First-principles data

Formula; Space group; Case; Theory; Remark; Result
BiPSc2; R3m, No. 160; neutral scandium-site vacancy (V(Sc)) (site 1 of 2), 28-atom supercell; PBEsol; -; density of electronic states g(E) within roughly 0.4 eV on either side of the Fermi level 0.592 states/eV per atom
BaSr2In3; P4/mmm; (101) surface, 7.7 Å film; HSE06; doubtful: it includes the strain energy of another functional's geometry; γ_surf 0.62 J m⁻²
Cd2PbTe3; Pmn2_1, No. 31; -; PBEsol; -; "lattice parameter along the a axis 4.562 Å; b 15.67 Å; c-axis lattice parameter 6.217 Å"
Cu5Pt; P4/mmm, No. 123; -; r2SCAN; -; density of electronic states g(E) within roughly 0.4 eV on either side of the Fermi level 0.349 states/eV per atom
As2BGa3N2; Cm, No. 8; neutral gallium-site vacancy (V(Ga)) (site 2 of 3), 32-atom supercell, referenced to the pure elements; LDA; doubtful: it includes the strain energy of another functional's geometry; ΔEf 2.58 eV
Fe7Ir; P4/mmm, No. 123; iridium-site indium (In(Ir)), 1 out of 4; r2SCAN; -; "density of electronic states g(E) within roughly 0.4 eV on either side of the Fermi level 0.616 states/eV per atom; degree of spin polarisation around EF -44.00 %; net magnetic moment of the simulation cell (spin only) 77.54 μ_B; highest spin moment of any atom 2.917 μ_B"
Cu3MgNi2; R-3m, No. 166; (0001) surface plane, 12.5 Å thick; BEEF-vdW; -; vacuum work function 4.28 eV
Y8Bi3SbTe4; R-3m; Se substituting for Te (site 1 of 2), 1 in 8; PBEsol; -; substitutional energy -0.58 eV
Br6Cs2NaTi; Fm-3m, No. 225; (110) surface plane, 15.4 Å thick; r2SCAN; doubtful: the reference from which the result counts may be unsound; γ_surf 0.11 J m⁻²
ScAgZn2; Fm-3m; La substituting for Sc, 1 in 8; r2SCAN; -; density of electronic states g(E) within roughly 0.4 eV on either side of the Fermi level 0.384 states/eV per atom
Ir2La5Zn5; -; (100)-oriented film, approximately 12 Å thick, indexed in the ordered unit cell, with Nd on the outermost La sites; PBEsol; doubtful: the cells may differ in a second way, such as a distortion that only some of them made, so their differences needn't come from the stated change; nearest-neighbour distance from a substitution site to the rest of the slab 2.847 Å
GeSi3TiZr; C2, No. 5; -; r2SCAN; -; "lattice parameter along the a axis 5.004 Å; b 8.582 Å; c-axis lattice parameter 5.063 Å; density 5.191 g/cm³; mean nearest-neighbour (NN) spacing 2.616 Å; conventional unit cell angle β 119.4 deg"
N3Sc2Ti2; P-1, No. 2; nitrogen-site carbon (C(N)) (next to 4 Sc and 2 Ti), 1 out of 15; HSE06; -; density of electronic states g(E) within roughly 0.4 eV on either side of the Fermi level 0.294 states/eV per atom
Sc2Te3; Fddd, No. 70; -; PBEsol; -; theoretical band-gap energy 0.00 eV
RbKNaReO4; I-4; -; PBEsol; doubtful; electron effective mass m* 1.64 mₑ
In3Te4; R-3m, No. 166; indium-site tin (Sn(In)) (site 1 of 2), 1 out of 12; LDA; doubtful: it includes the strain energy of another functional's geometry; substitutional energy 0.11 eV
Al4AuGa2La; P4/mmm, No. 123; -; WC; -; density of electronic states g(E) within roughly 0.4 eV on either side of the Fermi level 0.269 states/eV per atom
BiNiSn6; C2/m, No. 12; (110) surface plane, 17.1 Å thick; SG4; doubtful: it includes the strain energy of another functional's geometry; γ_surf 0.62 J m⁻²
BrI3Mg2; Pm, No. 6; -; r2SCAN+rVV10; doubtful; electron effective mass m* 0.55 mₑ
IrPSb; P2_1/c, No. 14; (010) surface plane, 9.3 Å thick; PBEsol; -; γ_surf 1.52 J m⁻²
CoGaMnTi; F-43m, No. 216; neutral antisite cobalt on the titanium sublattice (Co(Ti)), 32-atom supercell; PBEsol; -; "density of electronic states g(E) within roughly 0.4 eV on either side of the Fermi level 1.053 states/eV per atom; degree of spin polarisation around EF -47.92 %; net magnetic moment of the simulation cell (spin only) 6.853 μ_B; highest spin moment of any atom 1.024 μ_B"
GaMnRh2; Fm-3m, No. 225; (110) surface plane, 8.4 Å thick; r2SCAN; -; "density of electronic states g(E) within roughly 0.2 eV on either side of the Fermi level 0.622 states/eV per atom; degree of spin polarisation around EF 29.47 %; highest spin moment of any atom 4.220 μ_B"
AlAuNb; P-6m2, No. 187; (11-20) surface plane, 10.9 Å thick; MS-B86bl; -; density of electronic states g(E) within roughly 0.2 eV on either side of the Fermi level 0.592 states/eV per atom
BaO15Sr4Ta4; P3m1, No. 156; -; HSE06; -; "density 7.381 g/cm³; mean nearest-neighbour (NN) spacing 2.061 Å; lattice parameter along the a axis 5.685 Å; c-axis lattice parameter 11.67 Å; mean separation ⟨d⟩ between barium and its 9 closest neighbors 2.823 Å; mean separation ⟨d⟩ between strontium and its 9 closest neighbors 2.772 Å"
Nb2S7Se3Sn3; Cm, No. 8; 2D sheet, 2 layers thick; HSE06+D3(BJ); -; theoretical smallest direct gap 0.465 eV
InIrRhZr; I-4m2, No. 119; neutral rhodium-site vacancy (V(Rh)), 32-atom supercell; r2SCAN; -; "mean outward displacement of first-shell atoms from the defect site -0.026 Å; maximum host-atom displacement 0.073 Å"
AgCo; P-3m1, No. 164; (10-10) surface plane, 7.0 Å thick; r2SCAN+rVV10; doubtful: it includes the strain energy of another functional's geometry; γ_surf 1.37 J m⁻²
As4Ba3Si2; C2/c, No. 15; (001) surface plane, 12.9 Å thick; HSE06; -; theoretical smallest direct gap 1.509 eV
pyroxene-type BiGaO3; -; (001) surface plane, 19.8 Å thick; HISS; -; conduction band minimum below the vacuum level 2.28 eV
BaFeO5Sr2; -; (010)-oriented film, approximately 12 Å thick, indexed in the ordered unit cell, with Se on the outermost O sites; r2SCAN; doubtful; vacuum work function 4.26 eV
GeSn4Te5; R-3m, No. 166; -; PBEsol; without LO-TO splitting; highest-frequency Γ mode without LO–TO splitting 146 1/cm
Mn4TiW; F-43m, No. 216; -; HSE06; -; density of electronic states g(E) within roughly 0.4 eV on either side of the Fermi level 0.791 states/eV per atom